First-principles data

We ran DFT (PBEsol) on C4NbSiTi2 (P3m1) and found that its volume is 12 Å³/atom.